Simulation summary

compound	case	method	remark	decadic logarithm of the rate coefficient in s⁻¹ for reaction out of the adsorbed state at 250 °C
bare W(110) surface	reaction Mo(NtBu)2(NMe2)2 → Mo(NtBu)2(NMe2)* + NMe2* (Mo(NtBu)2(NMe2)2 = bis(tert-butylimido)bis(dimethylamido)molybdenum) at a full inhibitor layer of butanethiol (bound by BuSH → C4H9S* + ½ H2; 6.1 per nm²), in-plane cell area 1.48 nm², pressure of the gas 10 Pa	transition-state theory on optB88-vdW//r2SCAN+rVV10	not checked against measurements; a surface atom is drawn up, over an unknown barrier; from a constrained structure, not a true saddle; with estimated vibrations	-78.4